DD-PBE0 on HSE06 geometries predicts that the Si_Al–C_Al center in α-Al2O3 (space group R-3c, #167) (charge +1, spin 1/2, about C3 symmetry, nucleus: Al with 6 O at 1.88 to 1.96 Å, 2.76 Å from the atom with the most spin) (remark: the isotropic part lacks core polarization) has an a_iso(²⁷Al) of -7.29 MHz and an axial part b of the aluminum-27 hyperfine interaction (A∥ = A_iso + 2b) of 1.51 MHz.
DD-PBE0 on HSE06 geometries predicts that the O_N–Hf_Al center in wurtzite AlN (space group P63mc, #186) (charge +1, spin 1/2, about C1 symmetry, nucleus: Al with 4 N at 1.88 to 1.90 Å, 5.28 Å from the atom with the most spin) (remark: the isotropic part lacks core polarization) has an a_iso(²⁷Al) of 27.9 MHz and an axial part b of the aluminum-27 hyperfine interaction (A∥ = A_iso + 2b) of 1.48 MHz.